Simulation summary

Q: What does r²SCAN give for InTiSe2 [P-6m2]?
A: The μ_Ti is 0.71 μ_B and the μ_Se is -0.04 μ_B.

Q: What does r²SCAN give for Fe4Ge [I4/m]?
A: The μ_Fe is 2.70 μ_B and the μ_Ge is -0.10 μ_B.

Task: estimate the r²SCAN result for Tl3ScCr2Se6 [C2/m].
Answer: μ_Cr 2.98 μ_B

Task: estimate the r²SCAN+U result for Rb3UCl6 [P21/c].
Answer: μ_U 2.72 μ_B